* (SBr2)(POBr3) in P1: r²SCAN+D4 volumetric mass density 3.22 g/cm³, energy above the lowest-energy combination of other phases 52 meV atom⁻¹
* Tl₃MoCl₅ in P2₁/m, monoclinic: r²SCAN+U+rVV10 volumetric mass density 5.59 g/cm³, energy above the lowest-energy combination of other phases 68 meV atom⁻¹
* Pt₃BrCl₅ in P1, triclinic: r²SCAN+rVV10 volumetric mass density 6.70 g/cm³, cohesive energy Ec 3.44 eV/atom
* MgNb3Ni2B4 in Pmmm: PBE volumetric mass density 6.64 g/cm³, energy above the lowest-energy combination of other phases 70 meV atom⁻¹, cohesive energy Ec 6.25 eV/atom, D(EF) 0.68 per eV per atom
* FeNiSi in Pnma, orthorhombic: r2SCAN volumetric mass density 6.93 g/cm³, energy above the lowest-energy combination of other phases 32 meV atom⁻¹, cohesive energy Ec 5.02 eV/atom, D(EF) 0.33 per eV per atom
* C15 YCo₂, NSP calculation: r2SCAN volumetric mass density 7.84 g/cm³, cohesive energy Ec 4.44 eV/atom, D(EF) 0.96 per eV per atom
* half-Heusler TaRuSb: r2SCAN volumetric mass density 11.51 g/cm³, energy above the lowest-energy combination of other phases -150 meV atom⁻¹, cohesive energy Ec 6.06 eV/atom
* Ta₂Ni₂BP in Pmn2₁, orthorhombic, NSP calculation: PBE volumetric mass density 11.97 g/cm³, cohesive energy Ec 6.61 eV/atom, D(EF) 0.53 per eV per atom
* NaInAl2S4 in P4/mcc: r²SCAN+rVV10 volumetric mass density 3.16 g/cm³, cohesive energy Ec 4.14 eV/atom
* BrCl in P1̄, triclinic: r²SCAN+rVV10 volumetric mass density 3.31 g/cm³, energy above the lowest-energy combination of other phases 79 meV atom⁻¹, cohesive energy Ec 1.45 eV/atom
* Mg₂AlSi₂N₅ in P1, triclinic: r2SCAN volumetric mass density 3.18 g/cm³, energy above the lowest-energy combination of other phases 33 meV atom⁻¹, cohesive energy Ec 5.42 eV/atom
* LuYO₂I₂ in Pmma, orthorhombic: r²SCAN+rVV10 volumetric mass density 6.59 g/cm³, energy above the lowest-energy combination of other phases 1 meV atom⁻¹, cohesive energy Ec 5.92 eV/atom
* Hf₈Fe₄B in Fd3̄m, cubic: r2SCAN volumetric mass density 12.07 g/cm³, energy above the lowest-energy combination of other phases 156 meV atom⁻¹, cohesive energy Ec 5.91 eV/atom, D(EF) 0.85 per eV per atom
* NaY6CoI12 in R-3: r²SCAN+U+rVV10 volumetric mass density 4.89 g/cm³, energy above the lowest-energy combination of other phases 8 meV atom⁻¹
* Pt₂B in P6₃/mmc, hexagonal: r2SCAN volumetric mass density 17.36 g/cm³, energy above the lowest-energy combination of other phases 91 meV atom⁻¹, cohesive energy Ec 6.04 eV/atom, D(EF) 0.60 per eV per atom
* Na₂Mn₂BiAs in P4mm, tetragonal: r²SCAN+rVV10 volumetric mass density 5.33 g/cm³, energy above the lowest-energy combination of other phases 23 meV atom⁻¹, cohesive energy Ec 2.95 eV/atom
* Pd₃Bi₂S₂ in R3̄m, rhombohedral: r2SCAN volumetric mass density 9.09 g/cm³, energy above the lowest-energy combination of other phases 66 meV atom⁻¹, cohesive energy Ec 3.58 eV/atom, D(EF) 0.42 per eV per atom
* RhO(OH) in R3m: r2SCAN volumetric mass density 6.08 g/cm³, energy above the lowest-energy combination of other phases 48 meV atom⁻¹
* CsTaF₆ in Fm3̄m, cubic: PBE volumetric mass density 2.89 g/cm³, energy above the lowest-energy combination of other phases -117 meV atom⁻¹, cohesive energy Ec 5.27 eV/atom
* Fe₂P₂O₇ in C2/m, monoclinic: r²SCAN+U volumetric mass density 3.88 g/cm³, energy above the lowest-energy combination of other phases 8 meV atom⁻¹
* RbNa₂ScF₆ in P2₁, monoclinic: r2SCAN volumetric mass density 3.30 g/cm³, energy above the lowest-energy combination of other phases 34 meV atom⁻¹, cohesive energy Ec 4.74 eV/atom
* KB5C in P4/nmm: PBE volumetric mass density 2.47 g/cm³, energy above the lowest-energy combination of other phases -61 meV atom⁻¹, cohesive energy Ec 5.85 eV/atom
* CaP₃ in P1̄, triclinic: r2SCAN volumetric mass density 2.72 g/cm³, energy above the lowest-energy combination of other phases -25 meV atom⁻¹, cohesive energy Ec 3.81 eV/atom
* Cs₂TiVBr₆ in P3̄m1, trigonal: r²SCAN+U volumetric mass density 4.21 g/cm³, energy above the lowest-energy combination of other phases 9 meV atom⁻¹